isolated neutral Lu–Re atom pair, most stable electronic state found within the spin-unrestricted approach; scalar-relativistic r2SCAN; ⟨S^2⟩ at 1.5 Å separation: 0.00; ⟨S^2⟩ at 1.6 Å separation: 0.00; ⟨S^2⟩ at 1.8 Å separation: 2.03; ⟨S^2⟩ at 2 Å separation: 2.35; ⟨S^2⟩ at 2.2 Å separation: 6.08
neutral Lu atom interacting with a second neutral Lu atom in vacuum, most stable electronic state found within the spin-unrestricted approach; scalar-relativistic r2SCAN; ⟨S^2⟩ at 0.9 Å separation: 0.00; ⟨S^2⟩ at 1 Å separation: 0.00; ⟨S^2⟩ at 1.1 Å separation: 0.00; ⟨S^2⟩ at 1.2 Å separation: 2.01; ⟨S^2⟩ at 1.3 Å separation: 6.01; ⟨S^2⟩ at 1.4 Å separation: 6.01